- beta-gallium(II) sulfide (P63/mmc), scheme: MBD-FI, parts: layers: HSE06 without dispersion (on r²SCAN+rVV10's structures) exfoliation energy E_exf at the HSE06 level with no vdW term -2.9 meV Å⁻²